Calculated properties

Crystal  System  Functional  Remark  Result
bare cubic TaN(100), distorted  surface Ta atom (bonded to 5 N, and to Cl of the adsorbate; 0.5 Å below the adsorbate-free surface's top heavy atom) beside adsorbed atomic Cl, coverage 0.65 per nm²  PBEsol ΔSCF on r²SCAN+rVV10 geometries  its lab check passed, but had no case like this; the thin slab distorts; the surface is metastable, as it has a lower form; the slab is probably too thin, so it may be 0.4 eV off  Ta 4f7/2 CLS relative to the substrate component -0.04 eV
regular Ge-Ge bond with added 2 H near the interface of GeO₂ on Ge(001) (model 2)  depth in Ge = 0.0 Å, relative to interface 1  HISS  one site in one model; one charge is only metastable; the passivant doesn't stay bonded at the defect; the defect moves or rebonds away from this site; the same calculation in HSE06 missed its lab check  thermodynamic transition level ε(+1/0) relative to the Ge valence band maximum -0.20 eV